Relaxed structures from a DFT study of Zr at the Σ7 (0001) twist grain boundary in hcp Ru

They can include metastable forms and reference structures, such as a clean host or a free molecule. Learned potentials proposed many of the starting structures, and made any amorphous part.

A periodic cell (Ru251Zr), relaxed in r2SCAN with the first 42 atoms held:
252
Lattice="12.3917 0 0 -6.1959 10.7316 0 0 0 25.8435" pbc="T T T"
Ru 8.261 0 1.094
Ru 2.065 3.577 1.094
Ru -4.131 7.154 1.094
Ru 5.596 0.525 1.155
Ru 2.943 1.006 1.155
Ru 0.365 1.547 1.186
Ru 10.049 2.046 1.155
Ru 7.354 2.487 1.186
Ru 4.674 3.119 1.186
Ru -0.6 4.102 1.155
Ru 9.139 4.584 1.155
Ru 6.561 5.124 1.186
Ru 3.853 5.623 1.155
Ru 1.158 6.065 1.186
Ru -1.523 6.697 1.186
Ru 5.596 7.679 1.155
Ru 2.943 8.161 1.155
Ru 0.365 8.702 1.186
Ru -2.343 9.2 1.155
Ru -5.039 9.642 1.186
Ru 4.674 10.274 1.186
Ru 4.131 0 24.749
Ru 6.796 0.525 24.688
Ru 9.449 1.006 24.688
Ru -0.365 1.547 24.658
Ru 2.343 2.046 24.688
Ru 5.038 2.487 24.658
Ru 7.718 3.119 24.658
Ru -2.065 3.577 24.749
Ru 0.6 4.102 24.688
Ru 3.253 4.584 24.688
Ru 5.831 5.124 24.658
Ru 8.539 5.623 24.688
Ru -1.158 6.065 24.658
Ru 1.522 6.697 24.658
Ru 4.131 7.154 24.749
Ru 6.796 7.679 24.688
Ru -2.943 8.161 24.688
Ru -0.365 8.702 24.658
Ru 2.343 9.2 24.688
Ru 5.038 9.642 24.658
Ru -4.674 10.274 24.658
Ru 4.129 0 3.296
Ru 1.484 0.495 3.252
Ru 11.218 1.04 3.251
Ru 8.561 1.527 3.255
Ru 5.879 2.043 3.253
Ru 3.234 2.552 3.254
Ru 0.59 3.076 3.252
Ru 10.323 3.577 3.296
Ru 7.682 4.072 3.254
Ru 5.023 4.616 3.253
Ru 2.367 5.104 3.252
Ru -0.317 5.622 3.265
Ru -2.962 6.127 3.253
Ru 6.785 6.652 3.253
Ru 4.128 7.154 3.294
Ru 1.483 7.649 3.251
Ru -1.173 8.194 3.251
Ru -3.829 8.681 3.253
Ru 5.879 9.197 3.25
Ru 3.234 9.705 3.253
Ru 0.588 10.229 3.255
Ru 5.603 0.508 5.378
Ru 2.952 1.022 5.376
Ru 0.301 1.529 5.383
Ru 10.024 2.042 5.374
Ru 7.368 2.548 5.388
Ru 4.714 3.07 5.39
Ru 2.063 3.577 5.368
Ru -0.593 4.085 5.378
Ru 9.146 4.598 5.386
Ru 6.496 5.108 5.389
Ru 3.836 5.621 5.374
Ru 1.174 6.125 5.391
Ru -1.482 6.649 5.391
Ru 8.256 7.153 5.359
Ru 5.603 7.662 5.374
Ru 2.952 8.177 5.375
Ru 0.297 8.686 5.396
Ru -2.364 9.203 5.376
Ru -5.021 9.702 5.384
Ru 4.714 10.224 5.383
Ru 2.062 10.729 5.36
Ru 1.476 0.502 7.52
Ru 11.208 1.024 7.515
Ru 8.548 1.527 7.537
Ru 5.888 2.043 7.529
Ru 3.235 2.557 7.545
Ru 0.596 3.061 7.519
Ru 10.309 3.573 7.537
Ru 7.672 4.081 7.536
Ru 5.015 4.602 7.527
Ru 2.365 5.099 7.522
Ru -0.308 5.622 7.549
Ru -2.968 6.123 7.522
Ru 6.777 6.643 7.534
Ru 1.471 7.669 7.512
Ru -1.183 8.188 7.516
Ru -3.84 8.684 7.531
Ru 5.889 9.197 7.519
Ru 3.239 9.711 7.532
Ru 0.584 10.217 7.544
Ru 4.125 0.001 7.556
Ru 4.126 7.152 7.55
Ru 0.309 1.525 9.646
Ru 10.014 2.045 9.648
Ru 2.048 3.588 9.635
Ru -0.589 4.05 9.62
Ru 1.19 6.126 9.626
Ru -1.506 6.668 9.643
Ru 8.252 7.154 9.608
Ru 2.961 8.183 9.648
Ru 2.059 10.725 9.617
Ru 5.599 0.501 9.664
Ru 2.951 1.027 9.659
Ru 7.358 2.535 9.661
Ru 4.706 3.08 9.665
Ru 9.163 4.603 9.679
Ru 6.503 5.109 9.663
Ru 3.825 5.624 9.655
Ru 5.595 7.658 9.654
Ru 0.304 8.673 9.68
Ru -2.38 9.206 9.658
Ru -5.029 9.685 9.653
Ru 4.706 10.235 9.654
Ru 1.506 0.454 11.719
Ru 11.226 1.08 11.717
Ru 5.827 2.03 11.736
Ru 7.695 4.029 11.739
Ru 5.024 4.661 11.73
Ru 1.543 7.655 11.735
Ru 5.827 9.184 11.728
Ru 4.122 0.019 11.822
Ru 8.531 1.525 11.761
Ru 3.25 2.572 11.767
Ru 0.647 2.975 11.775
Ru 10.242 3.498 11.829
Ru 2.366 5.104 11.794
Ru -3.048 6.142 11.787
Ru 6.773 6.644 11.754
Ru 4.134 7.152 11.827
Ru -1.179 8.322 11.76
Ru -3.87 8.688 11.764
Ru 3.254 9.724 11.761
Ru 0.603 10.205 11.763
Zr -0.423 5.612 11.867
Ru 8.268 0.002 14.019
Ru 2.072 3.569 14.021
Ru -4.125 7.165 14.03
Ru 10.882 0.471 14.106
Ru 1.165 1.096 14.107
Ru 3.862 1.533 14.08
Ru 6.567 2.033 14.111
Ru 9.137 2.572 14.088
Ru -0.598 3.078 14.055
Ru 4.684 4.041 14.114
Ru 7.363 4.668 14.118
Ru -2.36 5.102 14.111
Ru 2.961 6.166 14.095
Ru 5.609 6.632 14.082
Ru -1.512 7.606 14.113
Ru 1.168 8.237 14.115
Ru 3.862 8.69 14.073
Ru 6.563 9.188 14.108
Ru -3.248 9.724 14.077
Ru -0.596 10.205 14.075
Ru 0.442 5.613 14.217
Ru 4.138 0 16.221
Ru 6.794 0.502 16.179
Ru 9.439 1.028 16.182
Ru -0.307 1.544 16.174
Ru 2.378 2.049 16.184
Ru 5.032 2.541 16.18
Ru 7.684 3.085 16.187
Ru -2.057 3.577 16.227
Ru 0.596 4.059 16.212
Ru 3.245 4.604 16.189
Ru 5.887 5.114 16.182
Ru 8.566 5.633 16.198
Ru -1.174 6.121 16.201
Ru 1.506 6.683 16.221
Ru 4.145 7.162 16.23
Ru 6.792 7.662 16.185
Ru -2.952 8.184 16.184
Ru -0.308 8.69 16.181
Ru 2.379 9.211 16.183
Ru 5.032 9.699 16.177
Ru -4.705 10.24 16.177
Ru 8.266 0.003 18.29
Ru 10.919 0.508 18.317
Ru 1.181 1.028 18.319
Ru 3.84 1.532 18.307
Ru 6.501 2.044 18.317
Ru 9.152 2.555 18.307
Ru -0.59 3.066 18.316
Ru 2.075 3.575 18.297
Ru 4.723 4.083 18.32
Ru 7.376 4.606 18.321
Ru -2.36 5.106 18.316
Ru 0.307 5.622 18.326
Ru 2.966 6.133 18.316
Ru 5.612 6.647 18.311
Ru -4.126 7.159 18.294
Ru -1.474 7.663 18.324
Ru 1.183 8.192 18.327
Ru 3.841 8.691 18.308
Ru 6.501 9.202 18.317
Ru -3.238 9.711 18.306
Ru -0.586 10.225 18.308
Ru 4.134 0 20.483
Ru 6.791 0.51 20.466
Ru 9.442 1.023 20.466
Ru -0.299 1.533 20.455
Ru 2.366 2.046 20.465
Ru 5.022 2.55 20.456
Ru 7.677 3.072 20.457
Ru -2.062 3.578 20.484
Ru 0.596 4.086 20.468
Ru 3.247 4.601 20.47
Ru 5.897 5.111 20.457
Ru 8.56 5.625 20.468
Ru -1.174 6.128 20.456
Ru 1.484 6.651 20.456
Ru 4.135 7.156 20.484
Ru 6.791 7.666 20.467
Ru -2.95 8.18 20.468
Ru -0.299 8.69 20.456
Ru 2.367 9.203 20.467
Ru 5.023 9.706 20.455
Ru -4.713 10.227 20.456
Ru 8.262 0 22.549
Ru 2.067 3.576 22.549
Ru -4.13 7.154 22.549
Ru 10.907 0.495 22.591
Ru 1.172 1.039 22.591
Ru 3.828 1.526 22.59
Ru 6.511 2.043 22.591
Ru 9.156 2.551 22.59
Ru -0.59 3.076 22.59
Ru 4.711 4.071 22.592
Ru 7.368 4.616 22.591
Ru -2.368 5.104 22.592
Ru 0.316 5.62 22.59
Ru 2.96 6.129 22.592
Ru 5.606 6.654 22.59
Ru -1.484 7.649 22.592
Ru 1.172 8.194 22.591
Ru 3.828 8.682 22.59
Ru 6.511 9.198 22.591
Ru -3.236 9.706 22.59
Ru -0.591 10.231 22.589

A periodic cell (Ru251Zr), relaxed in r2SCAN with the first 42 atoms held:
252
Lattice="12.3917 0 0 -6.1959 10.7316 0 0 0 25.8435" pbc="T T T"
Ru 8.261 0 1.094
Ru 2.065 3.577 1.094
Ru -4.131 7.154 1.094
Ru 5.596 0.525 1.155
Ru 2.943 1.006 1.155
Ru 0.365 1.547 1.186
Ru 10.049 2.046 1.155
Ru 7.354 2.487 1.186
Ru 4.674 3.119 1.186
Ru -0.6 4.102 1.155
Ru 9.139 4.584 1.155
Ru 6.561 5.124 1.186
Ru 3.853 5.623 1.155
Ru 1.158 6.065 1.186
Ru -1.523 6.697 1.186
Ru 5.596 7.679 1.155
Ru 2.943 8.161 1.155
Ru 0.365 8.702 1.186
Ru -2.343 9.2 1.155
Ru -5.039 9.642 1.186
Ru 4.674 10.274 1.186
Ru 4.131 0 24.749
Ru 6.796 0.525 24.688
Ru 9.449 1.006 24.688
Ru -0.365 1.547 24.658
Ru 2.343 2.046 24.688
Ru 5.038 2.487 24.658
Ru 7.718 3.119 24.658
Ru -2.065 3.577 24.749
Ru 0.6 4.102 24.688
Ru 3.253 4.584 24.688
Ru 5.831 5.124 24.658
Ru 8.539 5.623 24.688
Ru -1.158 6.065 24.658
Ru 1.522 6.697 24.658
Ru 4.131 7.154 24.749
Ru 6.796 7.679 24.688
Ru -2.943 8.161 24.688
Ru -0.365 8.702 24.658
Ru 2.343 9.2 24.688
Ru 5.038 9.642 24.658
Ru -4.674 10.274 24.658
Ru 4.127 0.004 3.298
Ru 1.485 0.497 3.252
Ru 11.219 1.042 3.251
Ru 8.563 1.53 3.255
Ru 5.88 2.046 3.252
Ru 3.234 2.553 3.253
Ru 0.59 3.079 3.264
Ru -2.067 3.579 3.294
Ru 7.68 4.074 3.252
Ru 5.023 4.619 3.252
Ru 2.365 5.107 3.252
Ru -0.316 5.625 3.252
Ru -2.962 6.132 3.252
Ru 6.785 6.656 3.252
Ru 4.128 7.157 3.296
Ru 1.483 7.65 3.253
Ru -1.173 8.198 3.253
Ru -3.83 8.685 3.254
Ru 5.879 9.2 3.25
Ru 3.234 9.708 3.254
Ru 0.589 10.233 3.254
Ru 8.258 0.005 5.359
Ru 5.603 0.513 5.378
Ru 2.95 1.028 5.385
Ru 0.3 1.537 5.387
Ru 10.029 2.051 5.383
Ru 7.371 2.553 5.387
Ru 4.717 3.076 5.384
Ru 2.063 3.584 5.365
Ru -0.593 4.093 5.378
Ru 9.144 4.605 5.373
Ru 6.495 5.115 5.384
Ru 3.832 5.629 5.375
Ru 1.174 6.129 5.394
Ru -1.482 6.658 5.384
Ru -4.134 7.16 5.357
Ru 5.602 7.667 5.374
Ru 2.949 8.181 5.376
Ru 0.299 8.694 5.389
Ru -2.365 9.207 5.376
Ru -5.02 9.707 5.386
Ru 4.712 10.228 5.386
Ru 1.482 0.511 7.517
Ru 11.198 1.033 7.509
Ru 8.557 1.54 7.542
Ru 5.892 2.049 7.523
Ru 3.243 2.554 7.524
Ru 10.311 3.579 7.534
Ru 7.666 4.092 7.52
Ru 5.014 4.612 7.522
Ru 2.356 5.122 7.527
Ru -0.305 5.639 7.516
Ru -2.96 6.141 7.53
Ru 6.781 6.655 7.53
Ru 4.126 7.165 7.55
Ru 1.473 7.664 7.532
Ru -1.183 8.198 7.522
Ru -3.838 8.693 7.534
Ru 5.889 9.206 7.521
Ru 3.233 9.715 7.535
Ru 0.586 10.23 7.54
Ru 4.12 0.012 7.561
Ru 0.583 3.077 7.554
Ru 8.257 0.01 9.619
Ru 0.298 1.518 9.621
Ru 2.076 3.589 9.606
Ru -0.622 4.115 9.625
Ru -1.498 6.685 9.642
Ru 8.255 7.161 9.612
Ru 5.6 0.508 9.66
Ru 2.943 1.049 9.689
Ru 10.033 2.064 9.673
Ru 7.369 2.548 9.653
Ru 4.712 3.088 9.653
Ru 9.147 4.612 9.651
Ru 6.501 5.124 9.653
Ru 3.83 5.638 9.65
Ru 1.163 6.114 9.677
Ru 5.602 7.668 9.656
Ru 2.953 8.185 9.659
Ru 0.31 8.699 9.664
Ru -2.377 9.22 9.66
Ru -5.03 9.7 9.658
Ru 4.701 10.239 9.651
Ru 11.19 1.04 11.74
Ru 5.857 2.034 11.718
Ru 7.7 4.057 11.718
Ru 5.038 4.673 11.725
Ru -0.4 5.697 11.743
Ru 1.515 7.633 11.733
Ru -1.163 8.264 11.727
Ru 5.822 9.199 11.729
Ru 4.134 0.008 11.832
Ru 1.545 0.417 11.767
Ru 8.527 1.547 11.77
Ru 3.328 2.577 11.796
Ru 10.246 3.605 11.84
Ru 2.399 5.171 11.771
Ru -2.952 6.157 11.754
Ru 6.789 6.64 11.759
Ru 4.139 7.164 11.823
Ru -3.863 8.684 11.76
Ru 3.248 9.733 11.757
Ru 0.594 10.216 11.765
Zr 0.618 3.104 11.875
Ru 8.262 7.148 14.015
Ru 2.07 10.721 14.019
Ru 10.88 0.461 14.132
Ru 1.156 1.073 14.129
Ru 3.853 1.523 14.099
Ru 6.546 2.019 14.112
Ru 9.139 2.56 14.081
Ru 2.148 3.583 14.104
Ru 4.687 4.033 14.112
Ru 7.367 4.654 14.11
Ru -2.341 5.099 14.078
Ru 0.383 5.571 14.089
Ru 2.956 6.14 14.099
Ru 5.603 6.62 14.079
Ru -1.512 7.598 14.104
Ru 1.164 8.224 14.112
Ru 3.859 8.685 14.076
Ru 6.562 9.185 14.109
Ru -3.248 9.719 14.074
Ru -0.593 10.191 14.081
Ru -0.673 3.019 14.161
Ru 6.791 0.491 16.181
Ru 9.433 1.014 16.193
Ru -0.305 1.509 16.216
Ru 2.376 2.029 16.201
Ru 5.03 2.53 16.188
Ru 7.681 3.073 16.179
Ru 10.324 3.573 16.249
Ru 0.598 4.072 16.194
Ru 3.253 4.603 16.208
Ru 5.896 5.106 16.183
Ru 8.57 5.622 16.181
Ru -1.159 6.104 16.177
Ru 1.489 6.647 16.183
Ru 4.142 7.151 16.225
Ru 6.793 7.648 16.178
Ru -2.952 8.169 16.175
Ru -0.309 8.674 16.179
Ru 2.374 9.196 16.179
Ru 5.029 9.681 16.186
Ru -4.703 10.222 16.195
Ru -2.058 10.717 16.228
Ru 10.913 0.494 18.327
Ru 1.183 1.015 18.33
Ru 3.84 1.521 18.313
Ru 6.501 2.035 18.319
Ru 9.146 2.545 18.312
Ru -0.587 3.059 18.319
Ru 2.07 3.568 18.301
Ru 4.727 4.075 18.323
Ru 7.377 4.597 18.319
Ru -2.358 5.104 18.309
Ru 0.305 5.612 18.318
Ru 2.959 6.127 18.31
Ru 5.611 6.639 18.308
Ru -4.126 7.147 18.288
Ru -1.474 7.65 18.316
Ru 1.181 8.173 18.317
Ru 3.836 8.677 18.309
Ru 6.502 9.188 18.322
Ru -3.237 9.697 18.308
Ru -0.586 10.213 18.308
Ru 2.066 10.722 18.292
Ru 6.789 0.504 20.467
Ru 9.44 1.017 20.47
Ru -0.3 1.526 20.459
Ru 2.366 2.04 20.469
Ru 5.022 2.544 20.459
Ru 7.677 3.067 20.456
Ru -2.064 3.573 20.485
Ru 0.594 4.083 20.467
Ru 3.247 4.596 20.468
Ru 5.898 5.106 20.457
Ru 8.561 5.619 20.465
Ru -1.174 6.122 20.457
Ru 1.482 6.644 20.457
Ru 4.134 7.149 20.484
Ru 6.791 7.658 20.466
Ru -2.95 8.171 20.466
Ru -0.298 8.682 20.453
Ru 2.364 9.195 20.468
Ru 5.022 9.697 20.458
Ru -4.713 10.219 20.459
Ru -2.062 10.725 20.484
Ru -4.129 7.151 22.548
Ru 2.065 10.728 22.549
Ru 10.906 0.491 22.593
Ru 1.172 1.036 22.592
Ru 3.828 1.523 22.59
Ru 6.511 2.04 22.591
Ru 9.156 2.548 22.591
Ru -0.591 3.073 22.591
Ru 2.067 3.574 22.55
Ru 4.711 4.069 22.591
Ru 7.368 4.613 22.592
Ru -2.368 5.101 22.59
Ru 0.315 5.617 22.591
Ru 2.96 6.125 22.591
Ru 5.606 6.65 22.59
Ru -1.485 7.646 22.591
Ru 1.171 8.191 22.591
Ru 3.828 8.677 22.59
Ru 6.511 9.194 22.592
Ru -3.235 9.702 22.59
Ru -0.59 10.227 22.59

A periodic cell (Ru251Zr), relaxed in r2SCAN with the first 42 atoms held:
252
Lattice="12.3917 0 0 -6.1959 10.7316 0 0 0 25.8435" pbc="T T T"
Ru 8.261 0 1.094
Ru 2.065 3.577 1.094
Ru -4.131 7.154 1.094
Ru 5.596 0.525 1.155
Ru 2.943 1.006 1.155
Ru 0.365 1.547 1.186
Ru 10.049 2.046 1.155
Ru 7.354 2.487 1.186
Ru 4.674 3.119 1.186
Ru -0.6 4.102 1.155
Ru 9.139 4.584 1.155
Ru 6.561 5.124 1.186
Ru 3.853 5.623 1.155
Ru 1.158 6.065 1.186
Ru -1.523 6.697 1.186
Ru 5.596 7.679 1.155
Ru 2.943 8.161 1.155
Ru 0.365 8.702 1.186
Ru -2.343 9.2 1.155
Ru -5.039 9.642 1.186
Ru 4.674 10.274 1.186
Ru 4.131 0 24.749
Ru 6.796 0.525 24.688
Ru 9.449 1.006 24.688
Ru -0.365 1.547 24.658
Ru 2.343 2.046 24.688
Ru 5.038 2.487 24.658
Ru 7.718 3.119 24.658
Ru -2.065 3.577 24.749
Ru 0.6 4.102 24.688
Ru 3.253 4.584 24.688
Ru 5.831 5.124 24.658
Ru 8.539 5.623 24.688
Ru -1.158 6.065 24.658
Ru 1.522 6.697 24.658
Ru 4.131 7.154 24.749
Ru 6.796 7.679 24.688
Ru -2.943 8.161 24.688
Ru -0.365 8.702 24.658
Ru 2.343 9.2 24.688
Ru 5.038 9.642 24.658
Ru -4.674 10.274 24.658
Ru 4.129 0 3.297
Ru 1.484 0.496 3.252
Ru 11.22 1.041 3.252
Ru 8.563 1.528 3.254
Ru 5.881 2.043 3.252
Ru 3.235 2.551 3.254
Ru 0.589 3.076 3.253
Ru -2.067 3.578 3.307
Ru 7.681 4.071 3.252
Ru 5.024 4.616 3.252
Ru 2.367 5.104 3.252
Ru -0.317 5.621 3.252
Ru -2.961 6.128 3.253
Ru 6.786 6.653 3.252
Ru 4.129 7.155 3.293
Ru 1.484 7.649 3.251
Ru -1.173 8.194 3.252
Ru -3.829 8.682 3.254
Ru 5.88 9.198 3.252
Ru 3.234 9.706 3.251
Ru 0.589 10.231 3.254
Ru 5.602 0.509 5.377
Ru 2.952 1.021 5.377
Ru 0.301 1.534 5.393
Ru 10.03 2.045 5.379
Ru 7.372 2.549 5.393
Ru 4.716 3.071 5.386
Ru 2.066 3.576 5.358
Ru -0.591 4.088 5.379
Ru 9.146 4.599 5.379
Ru 6.494 5.111 5.385
Ru 3.832 5.623 5.372
Ru 1.177 6.128 5.384
Ru -1.481 6.649 5.393
Ru -4.133 7.157 5.358
Ru 5.604 7.663 5.373
Ru 2.951 8.177 5.373
Ru 0.3 8.688 5.387
Ru -2.363 9.202 5.377
Ru -5.019 9.704 5.386
Ru 4.716 10.224 5.384
Ru 2.062 10.73 5.358
Ru 1.474 0.507 7.53
Ru 11.221 1.025 7.513
Ru 8.547 1.531 7.524
Ru 5.893 2.044 7.53
Ru 3.242 2.553 7.537
Ru 0.591 3.063 7.524
Ru 7.663 4.076 7.513
Ru 5.011 4.605 7.522
Ru 2.359 5.107 7.529
Ru -0.308 5.631 7.512
Ru -2.953 6.138 7.524
Ru 6.783 6.647 7.529
Ru 4.127 7.154 7.546
Ru 1.477 7.664 7.522
Ru -1.182 8.181 7.53
Ru -3.838 8.689 7.537
Ru 5.893 9.195 7.521
Ru 3.238 9.709 7.529
Ru 0.585 10.221 7.537
Ru 4.127 0 7.556
Ru 10.323 3.577 7.569
Ru 8.257 0.002 9.613
Ru 10.02 2.023 9.634
Ru 2.061 3.576 9.613
Ru -0.572 4.091 9.635
Ru 9.128 4.616 9.635
Ru 6.497 5.117 9.646
Ru 1.177 6.12 9.646
Ru 8.259 7.154 9.613
Ru 4.706 10.226 9.646
Ru 5.598 0.501 9.662
Ru 2.957 1.023 9.662
Ru 0.306 1.54 9.675
Ru 7.371 2.538 9.674
Ru 4.707 3.083 9.658
Ru 3.82 5.628 9.652
Ru -1.493 6.652 9.674
Ru 5.601 7.652 9.653
Ru 2.959 8.182 9.653
Ru 0.311 8.687 9.658
Ru -2.371 9.207 9.661
Ru -5.03 9.692 9.657
Ru 1.523 0.446 11.73
Ru 11.269 0.999 11.741
Ru 5.813 2.03 11.732
Ru 7.613 4.045 11.742
Ru 5.026 4.673 11.722
Ru -0.312 5.689 11.743
Ru 1.527 7.615 11.722
Ru -1.157 8.254 11.729
Ru 5.822 9.176 11.724
Ru 4.127 0 11.834
Ru 8.479 1.496 11.787
Ru 3.254 2.568 11.759
Ru 0.655 3.023 11.788
Ru 2.336 5.107 11.759
Ru -2.952 6.213 11.786
Ru 6.795 6.629 11.757
Ru 4.127 7.154 11.818
Ru -3.859 8.692 11.761
Ru 3.247 9.726 11.757
Ru 0.592 10.202 11.759
Zr 10.322 3.577 11.895
Ru 2.072 3.579 14.024
Ru -4.13 7.157 14.024
Ru 2.069 10.728 14.024
Ru 10.873 0.473 14.129
Ru 1.154 1.098 14.108
Ru 3.852 1.533 14.078
Ru 6.578 2.032 14.106
Ru 4.693 4.04 14.11
Ru 7.372 4.661 14.13
Ru 0.358 5.596 14.128
Ru 2.943 6.148 14.072
Ru 5.6 6.624 14.072
Ru -1.521 7.601 14.108
Ru 1.16 8.229 14.11
Ru 3.862 8.689 14.071
Ru 6.555 9.193 14.108
Ru -3.247 9.717 14.079
Ru -0.592 10.211 14.079
Ru 9.116 2.534 14.152
Ru -0.552 3.045 14.151
Ru -2.355 5.151 14.151
Ru 4.135 0.001 16.219
Ru 6.791 0.502 16.183
Ru 9.439 1.011 16.213
Ru -0.307 1.522 16.208
Ru 2.373 2.05 16.183
Ru 5.027 2.538 16.18
Ru 7.674 3.086 16.208
Ru -2.061 3.578 16.227
Ru 0.607 4.087 16.214
Ru 3.247 4.604 16.182
Ru 5.887 5.114 16.18
Ru 8.556 5.633 16.214
Ru -1.157 6.124 16.207
Ru 1.492 6.657 16.179
Ru 4.135 7.155 16.217
Ru 6.788 7.66 16.182
Ru -2.954 8.18 16.183
Ru -0.309 8.691 16.18
Ru 2.37 9.199 16.182
Ru 5.026 9.692 16.179
Ru -4.704 10.235 16.18
Ru 10.915 0.503 18.322
Ru 1.184 1.024 18.323
Ru 3.838 1.529 18.308
Ru 6.496 2.041 18.323
Ru 9.151 2.554 18.317
Ru -0.589 3.067 18.317
Ru 2.077 3.575 18.298
Ru 4.72 4.082 18.318
Ru 7.374 4.606 18.322
Ru -2.359 5.108 18.317
Ru 0.306 5.621 18.322
Ru 2.959 6.131 18.306
Ru 5.606 6.648 18.307
Ru -4.131 7.163 18.298
Ru -1.476 7.664 18.323
Ru 1.179 8.182 18.318
Ru 3.835 8.683 18.307
Ru 6.5 9.198 18.318
Ru -3.24 9.711 18.308
Ru -0.591 10.222 18.308
Ru 2.062 10.724 18.298
Ru 4.132 0 20.484
Ru 6.788 0.509 20.468
Ru 9.441 1.021 20.471
Ru -0.299 1.531 20.46
Ru 2.365 2.045 20.468
Ru 5.02 2.55 20.458
Ru 7.675 3.073 20.46
Ru -2.063 3.577 20.482
Ru 0.594 4.087 20.47
Ru 3.245 4.601 20.468
Ru 5.895 5.111 20.455
Ru 8.558 5.624 20.47
Ru -1.174 6.128 20.46
Ru 1.482 6.65 20.455
Ru 4.132 7.154 20.484
Ru 6.788 7.663 20.468
Ru -2.951 8.178 20.469
Ru -0.299 8.688 20.458
Ru 2.364 9.199 20.468
Ru 5.021 9.703 20.455
Ru -4.715 10.225 20.458
Ru 8.261 -0.001 22.55
Ru 2.067 3.576 22.55
Ru -4.13 7.155 22.55
Ru 10.906 0.493 22.591
Ru 1.172 1.039 22.592
Ru 3.828 1.526 22.59
Ru 6.51 2.042 22.591
Ru 9.156 2.551 22.592
Ru -0.592 3.075 22.592
Ru 4.711 4.071 22.592
Ru 7.366 4.616 22.592
Ru -2.368 5.103 22.592
Ru 0.315 5.62 22.591
Ru 2.96 6.128 22.591
Ru 5.605 6.653 22.591
Ru -1.486 7.649 22.591
Ru 1.171 8.193 22.592
Ru 3.827 8.68 22.591
Ru 6.511 9.197 22.592
Ru -3.236 9.706 22.591
Ru -0.591 10.23 22.59
